First-principles data

With r2SCAN+rVV10, we obtain for germanium on the aluminum site in gallium aluminum antimonide (GaAlSb2) (P-4m2, No. 115) (ordered alloy) a Bader charge of the Ge atom (defect charge +1) of 0.04 e.

With r2SCAN, we obtain for germanium on the aluminum site in indium aluminum phosphide (InAlP2) (P-4m2, No. 115) (remark: this charge state isn't settled) a Bader charge of the Ge atom (defect charge +1) of 0.80 e and a Bader charge of the Ge atom (defect charge -1) of 0.57 e.